First-principles data

With transition-state theory on r²SCAN+rVV10, we obtain for the reaction InMe2* → InMe* + Me* (further dissociation; following InMe3 → InMe2* + Me*; the grafted In is bonded to two Ge of the surface) on bare Ge(100)-p(2×2), buckled-dimer reconstruction (cell cross-section 1.28 nm² parallel to the surface) (remark: not checked against measurements) a log10 of the rate constant of crossing the barrier in s⁻¹ (100 °C) of 7.9, a log10 of the rate constant of crossing the barrier in s⁻¹ (200 °C) of 8.9, a log10 of the rate constant of crossing the barrier in s⁻¹ (300 °C) of 9.6 and a log10 of the rate constant of crossing the barrier in s⁻¹ (400 °C) of 10.0.